Relaxed structures from a DFT study of the aqueous cleavage of the Si-Ge bond of SiH(GeH3)(OH)-GeH3 (a cluster model of SiGe) by HF with H3O⁺; 3 further explicit waters, its parts already together

They can include metastable forms and fragments. Learned potentials proposed many of the starting structures.

The reactants' complex (1 F, 2 Ge, 18 H, 5 O and 1 Si atoms, charge +1, singlet), relaxed in B3LYP-D4 in a continuum of water:
27
pbc="F F F"
O -0.832 1.063 -0.4
Si 0.222 1.516 0.838
Ge 1.894 -0.167 1.18
Ge -1.039 1.89 2.838
F -0.008 -2.364 -2.22
O 0.076 0.164 -2.628
O -2.614 -0.752 0.488
O 2.486 1.008 -2.689
O -0.839 -2.73 -0.03
H -1.552 0.429 -0.135
H 0.864 2.765 0.356
H 1.272 -1.429 1.819
H 2.992 0.352 2.132
H 2.563 -0.594 -0.145
H -2.058 3.035 2.659
H -0.099 2.243 4.008
H -1.814 0.607 3.206
H 0.068 -0.836 -2.513
H -0.31 0.554 -1.761
H -3.482 -0.833 0.059
H 1.057 0.474 -2.684
H -2.8 -0.584 1.428
H -1.511 -2.031 0.195
H 2.963 0.637 -1.927
H 2.996 0.731 -3.468
H -0.374 -2.526 -1.227
H -0.123 -2.624 0.62

The products' complex (1 F, 2 Ge, 18 H, 5 O and 1 Si atoms, charge +1, singlet), relaxed in B3LYP-D4 in a continuum of water:
27
pbc="F F F"
O -1.61 -0.124 0.044
Si -1.875 0.286 1.614
Ge -0.604 -1.034 3.15
Ge 2.258 0.234 0.433
F -3.455 0.016 1.929
O 0.69 3.168 -1.555
O 0.585 -0.885 -2.804
O -0.577 -2.421 -0.792
O -0.788 1.131 -2.085
H 2.76 0.478 -1.002
H -1.713 1.752 1.701
H -0.429 -2.457 2.59
H 0.782 -0.404 3.368
H -1.341 -1.108 4.501
H 1.227 1.313 0.805
H 3.444 0.31 1.411
H 1.605 -1.152 0.525
H -0.204 1.943 -1.862
H -0.181 0.365 -2.435
H 0.263 -1.533 -2.133
H 1.053 3.08 -0.658
H -1.283 -1.036 -0.207
H -1.168 0.768 -1.224
H 0.03 -2.807 -0.139
H -1.186 -3.136 -1.037
H 1.523 -0.748 -2.592
H 0.192 4.001 -1.547

The reactants' complex (1 F, 2 Ge, 18 H, 5 O and 1 Si atoms, charge +1, singlet), relaxed in B3LYP-D4 in a continuum of water:
27
pbc="F F F"
O 1.126 0.956 0.833
Si -0.531 0.705 0.26
Ge -1.804 2.358 1.422
Ge -1.036 -1.57 0.805
F -2.823 0.153 -1.229
O -1.691 -0.915 -3.093
O 1.595 1 3.301
O 0.94 -1.44 -2.76
O 2.635 -0.508 -0.626
H 1.351 0.965 1.854
H -0.315 0.985 -1.171
H -1.316 3.769 1.042
H -1.624 2.156 2.938
H -3.294 2.216 1.068
H -0.035 -2.047 1.88
H -2.461 -1.679 1.378
H -0.917 -2.489 -0.423
H -0.724 -1.083 -2.921
H -2.356 -0.304 -2.004
H 2.976 -1.289 -0.158
H -2.079 -1.784 -3.281
H 2.254 1.672 3.543
H 1.956 0.158 3.625
H 1.429 -1.232 -3.571
H 1.827 0.413 0.319
H 3.419 -0.069 -0.997
H 1.5 -1.096 -2.032

An intermediate (1 F, 2 Ge, 18 H, 5 O and 1 Si atoms, charge +1, singlet), relaxed in B3LYP-D4 in a continuum of water:
27
pbc="F F F"
O 1.459 -0.014 0.916
Si 1.743 -0.034 -0.787
Ge 0.251 1.154 -2.248
Ge 3.421 1.832 -0.719
F 0.573 -1.471 -0.778
O -1.89 -1.648 -0.493
O -2.479 0.781 0.319
O -1.754 -2.592 1.959
O -0.754 -0.132 2.112
H 1.986 0.633 1.409
H 2.745 -0.981 -1.347
H 1.033 1.869 -3.375
H -0.859 0.308 -2.919
H -0.467 2.274 -1.451
H 4.182 1.937 -2.077
H 4.57 1.693 0.332
H 2.897 3.284 -0.481
H -2.215 -0.711 -0.305
H -1.951 -2.13 0.391
H -0.882 -1.562 -0.668
H 0.164 -0.123 1.609
H -3.386 1.002 0.589
H -2.175 1.517 -0.24
H -2.559 -2.774 2.472
H -1.17 -3.357 2.097
H -1.415 0.329 1.51
H -1.068 -1.084 2.174

An intermediate (1 F, 2 Ge, 18 H, 5 O and 1 Si atoms, charge +1, singlet), relaxed in B3LYP-D4 in a continuum of water:
27
pbc="F F F"
O 2.228 -1.493 0.936
Si -0.21 -1.709 0.944
Ge -0.057 0.316 2.212
Ge 0.122 -1.858 -1.422
F -1.901 -1.944 0.96
O -3.261 0.053 -0.388
O 0.458 1.739 -1.683
O 2.726 0.908 -0.351
O -1.694 2.043 -0.463
H 2.496 -0.644 0.51
H 0.206 -2.912 1.697
H -1.463 0.811 2.614
H 0.658 1.448 1.458
H 0.739 0.038 3.507
H -1.009 -1.113 -2.161
H 1.471 -1.305 -1.909
H 0.038 -3.346 -1.832
H -2.889 -0.696 0.123
H -4.075 0.305 0.078
H -2.166 2.751 -0.936
H 3.467 0.863 -0.977
H 1.246 1.416 -1.177
H 0.368 1.14 -2.441
H 2.978 1.596 0.286
H 2.618 -1.472 1.823
H -0.782 1.858 -0.971
H -2.315 1.206 -0.439
